DFT results

Within r²SCAN+rVV10, a neutral nickel vacancy defect in WPt2Ni2 (C2/m) (30-atom supercell, referenced to the pure elements) is found to have a defect formation energy of 1.61 eV.
Within MS0, Rh3CoRu3Ti (Pmm2) is found to have a density of states within about 0.4 eV of the Fermi level of 0.982 states/eV per atom, a spin polarisation near the Fermi level of 5.54 % and a largest spin moment on one atom of 1.732 μB.
Within rev-vdW-DF2, Sn6Te4S5 (P1) is found to have an energy of formation of -0.35 eV per atom.
Substitutional ruthenium on the niobium site (next to 2 Au and 12 Nb) in Nb3Au2 (I4/mmm) (substituted fraction x = 1/15) was studied in rev-vdW-DF2, where its density of states within about 0.4 eV of the Fermi level equals 0.651 states/eV per atom.